| Formula | Space group | Case | Theory | Work function [eV] |
|---|---|---|---|---|
| silver bismuth fluoride (AgBi2F8) | C2/m, monoclinic | (110) surface plane, thickness t = 3.5 Å | HSE06 hybrid DFT | 7.01 |